Simulation summary

At the DFT-r2SCAN level, Al4TiIr2 (space group #166) (remark: without LO-TO splitting) shows a highest Γ-point phonon frequency of 394 cm-1. At the DFT-r2SCAN level, In6GaP2As5 (space group #160) (remark: without LO-TO splitting) shows a highest Γ-point phonon frequency of 349 cm-1. According to DFT-PBEsol, Mg2SnNa2Te4 (space group #12) (remark: without LO-TO splitting) has a highest Γ-point phonon frequency of 295 cm-1. At the DFT-PBEsol level, BiSrRaAsO6 (space group #146) (remark: without LO-TO splitting) shows a highest Γ-point phonon frequency of 653 cm-1. According to rVV10, PbO (space group #186) (remark: without LO-TO splitting) has a highest Γ-point phonon frequency of 445 cm-1. According to DFT-HSE06, Pb4Cd2S3Se3 (space group C2/m) (+2.25% uniaxial strain along [010], other dimensions held) (remark: without LO-TO splitting) has a highest Γ-point phonon frequency of 202 cm-1. At the DFT-PBEsol level, HfK2Cl2I4 (space group #12) (-2.4% strain applied along the [001] axis) (remark: without LO-TO splitting) shows a highest Γ-point phonon frequency of 290 cm-1. According to DFT-PBEsol, Zn3Hf (space group #221) (remark: without LO-TO splitting) has a highest Γ-point phonon frequency of 197 cm-1. According to r2SCAN+D3(BJ), NaBaBO3 (space group C2/m) (remark: without LO-TO splitting) has a highest Γ-point phonon frequency of 1237 cm-1. According to rVV10, CuSnS3 (space group R-3) (-2.25% uniaxial strain along [0001], other dimensions held) (remark: without LO-TO splitting) has a highest Γ-point phonon frequency of 324 cm-1. According to DFT-HSE06, PtCuSb (space group #216) (remark: without LO-TO splitting) has a highest Γ-point phonon frequency of 174 cm-1. At the rVV10 level, Zr3PtSSe7 (space group #156) (remark: without LO-TO splitting) shows a highest Γ-point phonon frequency of 295 cm-1. According to PET-MAD-S 1.6 (machine-learned potential), ordered Al2As0.5Sb0.5Bi (space group #10) (at 0.5 GPa) (remark: without LO-TO splitting) has a highest Γ-point phonon frequency of 267 cm-1. According to CHGNet 0.3.0 (machine-learned potential), MnCuAs (space group #129) (ε_biax = -3% in the (001) plane) (remark: not the ground state; without LO-TO splitting) has a highest Γ-point phonon frequency of 197 cm-1. According to DFT-PBEsol, Rh2ZnO4 (space group #227) (remark: without LO-TO splitting) has a highest Γ-point phonon frequency of 601 cm-1. At the DFT-HSE06 level, SnCsH (space group #40) (applied [010]–[100] shear of +1.5%) (remark: without LO-TO splitting) shows a highest Γ-point phonon frequency of 1570 cm-1. At the DFT-PBEsol level, ordered ZnS0.625Te0.375 (space group #156) (remark: without LO-TO splitting) shows a highest Γ-point phonon frequency of 330 cm-1. According to DFT-PBEsol, GaVF6 (space group #148) (in the unit cell of NiGaF6) (remark: without LO-TO splitting) has a highest Γ-point phonon frequency of 633 cm-1. According to rVV10, Ga3Al3TeSe2S3 (space group P31m) (+2% biaxial strain in the (0001) plane) (remark: without LO-TO splitting) has a highest Γ-point phonon frequency of 383 cm-1. At the r2SCAN+D3(BJ) level, SrHN (space group #107) (remark: without LO-TO splitting) shows a highest Γ-point phonon frequency of 3335 cm-1. According to SevenNet-0 (machine-learned potential), Zn3Rh2Ni (space group #123) (remark: without LO-TO splitting) has a highest Γ-point phonon frequency of 220 cm-1. According to DFT-PBEsol, K2ScH5 (space group P4/mmm) (remark: without LO-TO splitting) has a highest Γ-point phonon frequency of 1639 cm-1. According to DFT-r2SCAN, Ca3GeO (space group #74) (+2.25% biaxial strain in (001), no Poisson relaxation) (remark: without LO-TO splitting) has a highest Γ-point phonon frequency of 367 cm-1. At the DFT-PBEsol level, Pb3SnSeTe3 (space group P4/mmm) (+3% biaxial strain in the (001) plane) (remark: without LO-TO splitting) shows a highest Γ-point phonon frequency of 122 cm-1. According to r2SCAN+D3(BJ), ordered Rb0.5K0.5LiSe (space group #99) (+3% biaxial strain in (110), no Poisson relaxation) (remark: without LO-TO splitting) has a highest Γ-point phonon frequency of 359 cm-1. At the rVV10 level, Sc3GaSe3Te3 (space group #6) (remark: without LO-TO splitting) shows a highest Γ-point phonon frequency of 268 cm-1. According to DFT-PBEsol, Al2Pt5Sc (space group #139) (in the unit cell of YPt5Al2) (remark: without LO-TO splitting) has a highest Γ-point phonon frequency of 335 cm-1. According to HSE06+D3, IF (space group #63) (remark: without LO-TO splitting) has a highest Γ-point phonon frequency of 501 cm-1. At the DFT-r2SCAN level, ordered Cd0.5Hg0.5MnTe2 (space group #156) (remark: not the ground state; without LO-TO splitting) shows a highest Γ-point phonon frequency of 190 cm-1. According to DFT-HSE06, NbNiPd (space group I4mm) (remark: doubtful: differences from other cells or methods may come from unequal k-meshes, smearings or other settings; without LO-TO splitting) has a highest Γ-point phonon frequency of 233 cm-1. According to DFT-r2SCAN, CsSrF3 (space group R3c) (on the lattice of CsBaF3) (remark: without LO-TO splitting) has a highest Γ-point phonon frequency of 349 cm-1. According to PBEsol+D3(BJ), antifluorite Li2Te (-1.5% biaxial strain in (001), no Poisson relaxation) (remark: without LO-TO splitting) has a highest Γ-point phonon frequency of 351 cm-1.